Computed values

## Ni₅Sn in C2/m
PBEsol results
density of electronic states g(E) within roughly 0.2 eV on either side of the Fermi level: 1.242 states/eV per atom
GH: 71.65 GPa
Young's modulus (Voigt–Reuss–Hill average): 192.3 GPa
polycrystalline Poisson's ratio ν (Hill average): 0.342
longitudinal sound speed in the polycrystalline material: 5.540 km s⁻¹
shear sound speed (polycrystalline): 2.716 km s⁻¹

## NbRe₃ in P4₂/mmc
HSEsol+SOC results
density of electronic states g(E) within roughly 0.2 eV on either side of the Fermi level: 0.649 states/eV per atom

## RbRaF6 in Pm-3, +2% uniaxial strain along [001]
PBEsol results
density of electronic states g(E) within roughly 0.2 eV on either side of the Fermi level: 1.397 states/eV per atom
E(ε) − E(0): 0.744 meV/atom
uniaxial stress (tension positive): 0.582 GPa

## TaWS2Se2 in P3m1, +1% biaxial strain in the (0001) plane
r²SCAN+D3(BJ) results
density of electronic states g(E) within roughly 0.2 eV on either side of the Fermi level: 0.423 states/eV per atom
E(ε) − E(0): 3.149 meV/atom
avg. in-plane stress (+ = tension): 2.509 GPa

## LaYRu4 in F-43m
HSE06 results
density of electronic states g(E) within roughly 0.2 eV on either side of the Fermi level: 0.615 states/eV per atom

## TiSi2-type titanium digermanide, +1% (001) biaxial strain, out-of-plane dimension fixed
r²SCAN+SOC results
density of electronic states g(E) within roughly 0.2 eV on either side of the Fermi level: 0.336 states/eV per atom
E(ε) − E(0): 2.441 meV/atom
avg. in-plane stress (+ = tension): 2.456 GPa

## TaReS3Se in P3m1
rVV10 results
density of electronic states g(E) within roughly 0.2 eV on either side of the Fermi level: 0.742 states/eV per atom
GH: 21.55 GPa
Young's modulus (Voigt–Reuss–Hill average): 57.04 GPa
elastic stiffness coefficient c11: 143.8 GPa
elastic stiffness coefficient c12: 90.29 GPa
elastic stiffness coefficient c13: 6.93 GPa

## WTiSiN in Pmm2
HSE06 results
density of electronic states g(E) within roughly 0.2 eV on either side of the Fermi level: 0.243 states/eV per atom
Fermi-surface average of vF: 5.371 10⁵ m/s

## Ba2P in Fm-3m
TM results
density of electronic states g(E) within roughly 0.2 eV on either side of the Fermi level: 0.744 states/eV per atom
Fermi-surface average of vF: 3.501 10⁵ m/s

## NiPd2In3 in P-3m1
HSE06 results
density of electronic states g(E) within roughly 0.2 eV on either side of the Fermi level: 0.260 states/eV per atom
GH: 33.73 GPa
Young's modulus (Voigt–Reuss–Hill average): 93.16 GPa
elastic stiffness coefficient c11: 192.2 GPa
elastic stiffness coefficient c12: 105.1 GPa
elastic stiffness coefficient c13: 89.92 GPa

## Lu3InS in Pm-3m
LAK results
density of electronic states g(E) within roughly 0.2 eV on either side of the Fermi level: 0.483 states/eV per atom

## ZrWAlC in P3̄m1
r2SCAN results
density of electronic states g(E) within roughly 0.2 eV on either side of the Fermi level: 0.327 states/eV per atom

## BaRuTe in P6̄m2
r²SCAN+rVV10 results
density of electronic states g(E) within roughly 0.2 eV on either side of the Fermi level: 1.121 states/eV per atom

## CaAl₃ in Fm3̄m, lattice fixed to that of CaMg₃
MS-B86bl results
remark: doubtful
density of electronic states g(E) within roughly 0.2 eV on either side of the Fermi level: 0.702 states/eV per atom
Fermi-surface average of vF: 7.631 10⁵ m/s

## RuIr₅ in Cmmm, (001) biaxial strain, ε = +2%
r2SCAN results
density of electronic states g(E) within roughly 0.2 eV on either side of the Fermi level: 0.871 states/eV per atom
E(ε) − E(0): 22.19 meV/atom
avg. in-plane stress (+ = tension): 12.20 GPa

## Zr₃VC₄ in Cmmm
BLYP results
density of electronic states g(E) within roughly 0.2 eV on either side of the Fermi level: 0.393 states/eV per atom